Within r²SCAN+rVV10, rhombohedral Mo6NdS8 (No. 148) is found to have a highest plasma frequency of 2.02 eV and a ratio of the highest to the middle plasma frequency of 1.78.